Computed values

According to PBE+D3, perovskite potassium zinc fluoride [No. 221] (ε_[001] = -1%, uniaxial) has an elastic strain energy of 0.377 meV/atom and a longitudinal stress in uniaxial tension (+) or compression (−) of -0.919 GPa.
At the DFT-r2SCAN level, K2PdC2 [No. 164] (ε_biax = -0.75% in the (10-10) plane) shows an elastic strain energy of 1.415 meV/atom and a mean in-plane stress σ∥ (positive = tensile) of -1.171 GPa.
According to GFN1-xTB (tight binding), B3N2P [No. 44] (+1.6% strain along the [100] axis, no transverse cell relaxation) has an elastic strain energy of 3.444 meV/atom and a longitudinal stress in uniaxial tension (+) or compression (−) of 8.683 GPa.
At the MACE-MPA-0 (machine-learned potential) level, Ga2Al2PAs3 [No. 8] (ε_[100] = +1%, uniaxial) shows an elastic strain energy of 0.852 meV/atom and a longitudinal stress in uniaxial tension (+) or compression (−) of 1.197 GPa.
At the DFT-PBE level, chalcopyrite magnesium silicon nitride (ε_biax = +2.25% in the (001) plane) shows an elastic strain energy of 5.391 meV/atom and a mean in-plane stress σ∥ (positive = tensile) of 3.548 GPa.
At the SevenNet-l3i5 (machine-learned potential) level, Co3Ni3Sb2 [No. 99] (ε_[100] = +1%, uniaxial) shows an elastic strain energy of 0.555 meV/atom and a longitudinal stress in uniaxial tension (+) or compression (−) of 1.382 GPa.
According to DFT-PBE, Y2GeSiO7 [No. 8] (ε_biax = -1% in the (010) plane) has an elastic strain energy of 1.858 meV/atom and a mean in-plane stress σ∥ (positive = tensile) of -2.004 GPa.
At the DFT-PBEsol level, YSc2In3N6 [No. 12] (ε_[010] = +1.6%, uniaxial) shows an elastic strain energy of 2.308 meV/atom and a longitudinal stress in uniaxial tension (+) or compression (−) of 3.786 GPa.
According to DFT-PBEsol, Sr2HfSnO6 [No. 83] (ε_biax = +1% in the (001) plane) has an elastic strain energy of 2.293 meV/atom and a mean in-plane stress σ∥ (positive = tensile) of 2.902 GPa.
At the DFT-PBEsol level, Al8BC5 [No. 166] (ε_[0001] = +0.8%, uniaxial) shows an elastic strain energy of 0.638 meV/atom and a longitudinal stress in uniaxial tension (+) or compression (−) of 2.215 GPa.
According to PET-OMat-S (machine-learned potential), LiZr2S4 [No. 12] (ε_biax = -1.2% in the (100) plane) has an elastic strain energy of 2.983 meV/atom and a mean in-plane stress σ∥ (positive = tensile) of -1.930 GPa.
According to MACE-MPA-0 (machine-learned potential), CoAg [P-6m2] (-2% biaxial strain in the (11-20) plane) has an elastic strain energy of 6.768 meV/atom and a mean in-plane stress σ∥ (positive = tensile) of -3.600 GPa.
According to PET-MAD-S 1.6+D3(BJ) (machine-learned potential), Li4AgF5 [No. 12] (ε_biax = +1.5% in the (001) plane) has an elastic strain energy of 1.423 meV/atom and a mean in-plane stress σ∥ (positive = tensile) of 1.540 GPa.
According to PBE+D3(BJ), WZ indium phosphide (ε_biax = +2% in the (0001) plane, all other strains zero) has an elastic strain energy of 9.697 meV/atom and a mean in-plane stress σ∥ (positive = tensile) of 2.840 GPa.
According to PET-MAD-S 1.6 (machine-learned potential), La2PbHfO6 [No. 148] (ε_biax = +3% in the (0001) plane) has an elastic strain energy of 23.49 meV/atom and a mean in-plane stress σ∥ (positive = tensile) of 7.577 GPa.
According to GFN1-xTB (tight binding), In3GaN4 [Pm] (+2% biaxial strain in the (010) plane, other dimensions held) has an elastic strain energy of 7.437 meV/atom and a mean in-plane stress σ∥ (positive = tensile) of 3.544 GPa.
According to DFT-r2SCAN, Si2N2O [Cmc21] (+2% biaxial strain in the (100) plane, other dimensions held) has an elastic strain energy of 9.703 meV/atom and a mean in-plane stress σ∥ (positive = tensile) of 6.885 GPa.
According to DFT-r2SCAN, Sn2Si7C [No. 1] (ε_biax = +1.2% in the (001) plane) has an elastic strain energy of 3.126 meV/atom and a mean in-plane stress σ∥ (positive = tensile) of 2.096 GPa.
At the DFT-PBEsol level, HgZnSe2 [No. 156] (ε_[1-100] = -2.4%, uniaxial) shows an elastic strain energy of 2.277 meV/atom and a longitudinal stress in uniaxial tension (+) or compression (−) of -1.125 GPa.
According to MACE-MPA-0 (machine-learned potential), In2SbAs [No. 115] (ε_[001] = +3%, uniaxial) has an elastic strain energy of 2.678 meV/atom and a longitudinal stress in uniaxial tension (+) or compression (−) of 0.902 GPa.
According to DFT-PBEsol, PbSiC2 [No. 156] (ε_biax = -1% in the (0001) plane) has an elastic strain energy of 3.249 meV/atom and a mean in-plane stress σ∥ (positive = tensile) of -3.682 GPa.
At the GFN1-xTB (tight binding) level, orthorhombic nickel monosilicide [No. 62] (ε_biax = +2% in the (001) plane) (remark: doubtful: it relaxed to a cell whose proportions differ from the given one's by over 8%) shows an elastic strain energy of 4.281 meV/atom and a mean in-plane stress σ∥ (positive = tensile) of 2.373 GPa.
According to DFT-PBE, In2Al2AsPSb2 [Pmm2] (-1.5% uniaxial strain along [100]) has an elastic strain energy of 1.605 meV/atom and a longitudinal stress in uniaxial tension (+) or compression (−) of -1.145 GPa.
At the DFT-PBEsol level, thorium germanate (ThGeO4) [No. 88] (ε_biax = +1.5% in the (001) plane) shows an elastic strain energy of 5.315 meV/atom and a mean in-plane stress σ∥ (positive = tensile) of 4.447 GPa.